| Formula | Case | Method | Remark | Mean abs(C_Q) of Ga-71 over all sites [MHz] | Site-averaged magnitude of the ⁷¹Ga NMR quadrupolar coupling C_Q (15 sites with 4 O in the first coordination shell) [MHz] | Site-averaged magnitude of the ⁷¹Ga NMR quadrupolar coupling C_Q (8 sites with 5 O in the first coordination shell) [MHz] |
|---|---|---|---|---|---|---|
| a-InGaZnO₄ | 24 Ga atoms, non-defective cell, melt-quench realization 7 | HSE06 on r²SCAN geometries | such values missed their lab check; a learned potential made the glass | 15.0 | 14.2 | 16.6 |